| compound | symmetry | case | functional | theoretical band gap [eV] |
|---|---|---|---|---|
| Ba2MgIn3 | Cm, No. 8 | at 2 GPa | HSE06 | 0.00 |
| Mo3Nb3Pt2 | R32, No. 155 | - | TM | 0.00 |